r²SCAN+rVV10 predicts that HexSH adsorbed on amorphous SiO2 with 4.1 F per nm² (coverage 0.69 per nm², intact) (remark: one small patch, and a learned potential made the glass; the surface is metastable, as it has a lower form) has a closest-contact distance between adsorbate H and surface O atoms not bonded to each other of 2.40 Å.
r²SCAN gives a Zn atom (bonded to 4 O; 2.59 Å from the defect) (the higher in coupling of 2 such) at interstitial H (charge -1; as a hydroxyl; nearest metals Zn at 2.6 Å, Zn at 2.6 Å, Ga at 2.6 Å, Ga at 2.6 Å and In at 2.9 Å) in amorphous indium gallium zinc oxide with an atomic ratio of In:Ga:Zn = 1:1:2 (remark: such values missed their lab check; a learned potential made the glass; metals trap two of the electrons, and in HSE06 such forms are almost never as stable as charge +1; includes a lasting rearrangement of the glass) a ⁶⁷Zn NQCC (C_Q) of 21.9 MHz and an electric field gradient asymmetry parameter of 0.15.
ωB97M-V//ωB97X-D3(BJ) predicts that the gas-phase DEA reaction TaHCl2 + e⁻ → TaCl2 + H⁻ (remark: not checked against measurements; a ground state's spin is unsure) has a thermodynamic threshold energy at 0 K of 2.39 eV.
optB88-vdW//rev-vdW-DF2 predicts that the cleavage of adsorbed SiH3OCH(CH2N(CH3)2)(CH3) into surface-bound 1-dimethylamino-2-propoxide and SiH3 fragments on Ni/Si-terminated NiSi(111) (dmap: 1-dimethylamino-2-propoxide) (remark: the same calculation in rev-vdW-DF2 missed its lab check; the path may rise further; it probably has a faster way to split; only an estimate, as no saddle converged) has a forward activation barrier from the adsorbed reactant of 0.59 eV and a transition-state energy relative to the gas-phase reactant of -0.64 eV.
PBE0-D3(BJ)//ωB97X-D3(BJ) gives the gas-phase ion-pair dissociation e⁻ + AlHBr2 → AlHBr⁺ + Br⁻ + e⁻ (remark: not checked against measurements) a thermodynamic threshold energy at 0 K of 8.37 eV.
PBE0-D3(BJ)//ωB97X-D3(BJ) gives the gas-phase dissociation TiF4(PMe3) → TiF4 + PMe3 (remark: not checked against measurements) a bond dissociation energy D_0 of 0.72 eV.
rev-vdW-DF2 predicts that the reaction Co(EtCp)* → Co(cyclo[C(CHCH3)CHCHCHCH])* + H* on Al/Co-terminated CoAl(110) (remark: this method missed its lab check; the program warned about an electronic state) has a forward activation barrier from the adsorbed reactant of 0.68 eV.
HSE06 on r²SCAN+rVV10 geometries gives Sc-doped wurtzite GaN with Sc on 8.33% of cation sites ((0001) film at 0% biaxial strain, one quasi-random Ga44Sc4N48 cell, lowest unconstrained path found for polarization reversal in 48 formula units) (remark: not checked against measurements) a switching barrier E_b of 100.9 meV per formula unit.